Computed values

Within G0W0@ωB97X-D3(BJ)//ωB97X-D3(BJ), gaseous ZrPh(OMe)3 (name: trimethoxo(phenyl)zirconium) (remark: not checked against measurements) is found to have an IE of occupied level 19, numbered from the top with degenerate levels merged of 22.8 eV, an IE of occupied level 20, numbered from the top with degenerate levels merged of 25.7 eV, an IE of occupied level 21, numbered from the top with degenerate levels merged of 29.9 eV and an IE of occupied level 22, numbered from the top with degenerate levels merged of 36.9 eV.
gaseous Si(OH)2(OEt) (name: ethoxodihydroxosilicon) was studied in G0W0@ωB97X-D3(BJ)//ωB97X-D3(BJ) (remark: not checked against measurements), where its IE of occupied level 19, numbered from the top with degenerate levels merged equals 31.2 eV and its IE of occupied level 20, numbered from the top with degenerate levels merged equals 31.8 eV.
gaseous Pt(MeCp)Me3 (name: trimethyl(methylcyclopentadienyl)platinum) was studied in G0W0@ωB97X-D3(BJ)//ωB97X-D3(BJ) (remark: not checked against measurements), where its IE of occupied level 19, numbered from the top with degenerate levels merged equals 21.9 eV, its IE of occupied level 20, numbered from the top with degenerate levels merged equals 22.6 eV, its IE of occupied level 21, numbered from the top with degenerate levels merged equals 24.1 eV and its IE of occupied level 22, numbered from the top with degenerate levels merged equals 27.3 eV.
Within G0W0@ωB97X-D3(BJ)//ωB97X-D3(BJ), gaseous Co(EtCp)(OH) (name: (ethylcyclopentadienyl)(hydroxo)cobalt) (remark: not checked against measurements) is found to have an IE of occupied level 19, numbered from the top with degenerate levels merged of 13.5 eV, an IE of occupied level 20, numbered from the top with degenerate levels merged of 13.6 eV, an IE of occupied level 21, numbered from the top with degenerate levels merged of 13.8 eV, an IE of occupied level 22, numbered from the top with degenerate levels merged of 13.8 eV, an IE of occupied level 23, numbered from the top with degenerate levels merged of 13.9 eV and an IE of occupied level 24, numbered from the top with degenerate levels merged of 13.9 eV.
Within G0W0@ωB97X-D3(BJ)//ωB97X-D3(BJ), gaseous Cu(acac)(CNMe) (name: (acetylacetonato)(methyl isocyanide)copper) (remark: not checked against measurements) is found to have an IE of occupied level 19, numbered from the top with degenerate levels merged of 17.0 eV, an IE of occupied level 20, numbered from the top with degenerate levels merged of 18.5 eV, an IE of occupied level 21, numbered from the top with degenerate levels merged of 19.2 eV, an IE of occupied level 22, numbered from the top with degenerate levels merged of 21.8 eV, an IE of occupied level 23, numbered from the top with degenerate levels merged of 23.2 eV and an IE of occupied level 24, numbered from the top with degenerate levels merged of 23.8 eV.
Within G0W0@ωB97X-D3(BJ)//ωB97X-D3(BJ), gaseous NiI(NH2) (name: amidoiodonickel) (remark: not checked against measurements) is found to have an IE of occupied level 19, numbered from the top with degenerate levels merged of 17.1 eV, an IE of occupied level 20, numbered from the top with degenerate levels merged of 20.4 eV, an IE of occupied level 21, numbered from the top with degenerate levels merged of 20.5 eV and an IE of occupied level 22, numbered from the top with degenerate levels merged of 26.7 eV.
gaseous Pt(OAc) (name: (acetato)platinum) was studied in G0W0@ωB97X-D3(BJ)//ωB97X-D3(BJ) (remark: not checked against measurements), where its IE of occupied level 19, numbered from the top with degenerate levels merged equals 24.2 eV, its IE of occupied level 20, numbered from the top with degenerate levels merged equals 30.1 eV and its IE of occupied level 21, numbered from the top with degenerate levels merged equals 33.2 eV.
gaseous W(iPr)Cl5 (name: pentachloro(isopropyl)tungsten) was studied in G0W0@ωB97X-D3(BJ)//ωB97X-D3(BJ) (remark: not checked against measurements), where its IE of occupied level 19, numbered from the top with degenerate levels merged equals 25.2 eV and its IE of occupied level 20, numbered from the top with degenerate levels merged equals 25.8 eV.
Within G0W0@ωB97X-D3(BJ)//ωB97X-D3(BJ), gaseous Ga(NMe2)2 (name: bis(dimethylamido)gallium) (remark: not checked against measurements) is found to have an IE of occupied level 19, numbered from the top with degenerate levels merged of 27.3 eV.
Within G0W0@ωB97X-D3(BJ)//ωB97X-D3(BJ), gaseous FeCp (name: (cyclopentadienyl)iron) (remark: not checked against measurements; a ground state's spin is unsure) is found to have an IE of occupied level 19, numbered from the top with degenerate levels merged of 27.2 eV.
Within G0W0@ωB97X-D3(BJ)//ωB97X-D3(BJ), gaseous MoCl(NMe2) (name: chloro(dimethylamido)molybdenum) (remark: not checked against measurements) is found to have an IE of occupied level 19, numbered from the top with degenerate levels merged of 16.3 eV, an IE of occupied level 20, numbered from the top with degenerate levels merged of 20.5 eV, an IE of occupied level 21, numbered from the top with degenerate levels merged of 23.4 eV, an IE of occupied level 22, numbered from the top with degenerate levels merged of 23.4 eV and an IE of occupied level 23, numbered from the top with degenerate levels merged of 27.8 eV.
Within G0W0@ωB97X-D3(BJ)//ωB97X-D3(BJ), gaseous MoCp2(NH2)2 (name: diamidobis(cyclopentadienyl)molybdenum) (remark: not checked against measurements) is found to have an IE of occupied level 19, numbered from the top with degenerate levels merged of 23.8 eV, an IE of occupied level 20, numbered from the top with degenerate levels merged of 24.3 eV and an IE of occupied level 21, numbered from the top with degenerate levels merged of 27.0 eV.
gaseous TiCp2Cl2 (name: dichlorobis(cyclopentadienyl)titanium) was studied in G0W0@ωB97X-D3(BJ)//ωB97X-D3(BJ) (remark: not checked against measurements), where its IE of occupied level 19, numbered from the top with degenerate levels merged equals 27.6 eV.
gaseous WF5(OiPr) (name: pentafluoro(isopropoxo)tungsten) was studied in G0W0@ωB97X-D3(BJ)//ωB97X-D3(BJ) (remark: not checked against measurements), where its IE of occupied level 19, numbered from the top with degenerate levels merged equals 25.8 eV, its IE of occupied level 20, numbered from the top with degenerate levels merged equals 32.2 eV, its IE of occupied level 21, numbered from the top with degenerate levels merged equals 36.4 eV and its IE of occupied level 22, numbered from the top with degenerate levels merged equals 37.1 eV.
Within G0W0@ωB97X-D3(BJ)//ωB97X-D3(BJ), gaseous IrOBr4 (name: tetrabromooxoiridium) (remark: not checked against measurements) is found to have an IE of occupied level 19, numbered from the top with degenerate levels merged of 16.5 eV, an IE of occupied level 20, numbered from the top with degenerate levels merged of 16.8 eV, an IE of occupied level 21, numbered from the top with degenerate levels merged of 23.7 eV, an IE of occupied level 22, numbered from the top with degenerate levels merged of 25.2 eV, an IE of occupied level 23, numbered from the top with degenerate levels merged of 30.2 eV and an IE of occupied level 24, numbered from the top with degenerate levels merged of 31.3 eV.
Within G0W0@ωB97X-D3(BJ)//ωB97X-D3(BJ), gaseous SiF3(NHtBu) (name: (tert-butylamino)trifluorosilane) is found to have an IE of occupied level 19, numbered from the top with degenerate levels merged of 20.0 eV.
Within G0W0@ωB97X-D3(BJ)//ωB97X-D3(BJ), gaseous SiCl3(OCH2CF3) (name: trichloro(2,2,2-trifluoroethoxy)silane) (remark: not checked against measurements) is found to have an IE of occupied level 19, numbered from the top with degenerate levels merged of 20.6 eV, an IE of occupied level 20, numbered from the top with degenerate levels merged of 22.9 eV, an IE of occupied level 21, numbered from the top with degenerate levels merged of 25.6 eV, an IE of occupied level 22, numbered from the top with degenerate levels merged of 25.9 eV, an IE of occupied level 23, numbered from the top with degenerate levels merged of 26.9 eV and an IE of occupied level 24, numbered from the top with degenerate levels merged of 33.0 eV.
Within G0W0@ωB97X-D3(BJ)//ωB97X-D3(BJ), gaseous MoCl5(thf) (name: pentachloro(tetrahydrofuran)molybdenum) (remark: not checked against measurements) is found to have an IE of occupied level 19, numbered from the top with degenerate levels merged of 13.8 eV, an IE of occupied level 20, numbered from the top with degenerate levels merged of 14.4 eV, an IE of occupied level 21, numbered from the top with degenerate levels merged of 14.5 eV, an IE of occupied level 22, numbered from the top with degenerate levels merged of 14.5 eV, an IE of occupied level 23, numbered from the top with degenerate levels merged of 15.3 eV and an IE of occupied level 24, numbered from the top with degenerate levels merged of 16.0 eV.
gaseous Mo(C4H6)(CO)2 (name: (butadiene)dicarbonylmolybdenum) was studied in G0W0@ωB97X-D3(BJ)//ωB97X-D3(BJ) (remark: not checked against measurements), where its IE of occupied level 19, numbered from the top with degenerate levels merged equals 33.0 eV and its IE of occupied level 20, numbered from the top with degenerate levels merged equals 33.8 eV.
Within G0W0@ωB97X-D3(BJ)//ωB97X-D3(BJ), gaseous RuCpCl(CO) (name: carbonylchloro(cyclopentadienyl)ruthenium) (remark: not checked against measurements) is found to have an IE of occupied level 19, numbered from the top with degenerate levels merged of 28.1 eV and an IE of occupied level 20, numbered from the top with degenerate levels merged of 34.6 eV.
Within G0W0@ωB97X-D3(BJ)//ωB97X-D3(BJ), gaseous WCl5(SMe2) (name: pentachloro(dimethyl sulfide)tungsten) (remark: not checked against measurements) is found to have an IE of occupied level 19, numbered from the top with degenerate levels merged of 23.9 eV, an IE of occupied level 20, numbered from the top with degenerate levels merged of 24.3 eV, an IE of occupied level 21, numbered from the top with degenerate levels merged of 24.6 eV, an IE of occupied level 22, numbered from the top with degenerate levels merged of 25.3 eV and an IE of occupied level 23, numbered from the top with degenerate levels merged of 26.4 eV.
gaseous GeCl2(NEt2) (name: dichloro(diethylamido)germanium) was studied in G0W0@ωB97X-D3(BJ)//ωB97X-D3(BJ) (remark: not checked against measurements), where its IE of occupied level 19, numbered from the top with degenerate levels merged equals 16.5 eV, its IE of occupied level 20, numbered from the top with degenerate levels merged equals 17.7 eV, its IE of occupied level 21, numbered from the top with degenerate levels merged equals 19.7 eV, its IE of occupied level 22, numbered from the top with degenerate levels merged equals 21.3 eV, its IE of occupied level 23, numbered from the top with degenerate levels merged equals 23.4 eV and its IE of occupied level 24, numbered from the top with degenerate levels merged equals 24.5 eV.
Within G0W0@ωB97X-D3(BJ)//ωB97X-D3(BJ), gaseous TaCl4(OAc) (name: (acetato)tetrachlorotantalum) (remark: not checked against measurements) is found to have an IE of occupied level 19, numbered from the top with degenerate levels merged of 17.9 eV, an IE of occupied level 20, numbered from the top with degenerate levels merged of 19.6 eV, an IE of occupied level 21, numbered from the top with degenerate levels merged of 24.6 eV, an IE of occupied level 22, numbered from the top with degenerate levels merged of 25.1 eV, an IE of occupied level 23, numbered from the top with degenerate levels merged of 25.3 eV and an IE of occupied level 24, numbered from the top with degenerate levels merged of 31.5 eV.
gaseous IrCl3(OH) (name: trichloro(hydroxo)iridium) was studied in G0W0@ωB97X-D3(BJ)//ωB97X-D3(BJ) (remark: not checked against measurements), where its IE of occupied level 19, numbered from the top with degenerate levels merged equals 14.6 eV, its IE of occupied level 20, numbered from the top with degenerate levels merged equals 15.0 eV, its IE of occupied level 21, numbered from the top with degenerate levels merged equals 15.1 eV, its IE of occupied level 22, numbered from the top with degenerate levels merged equals 15.5 eV, its IE of occupied level 23, numbered from the top with degenerate levels merged equals 16.0 eV and its IE of occupied level 24, numbered from the top with degenerate levels merged equals 16.2 eV.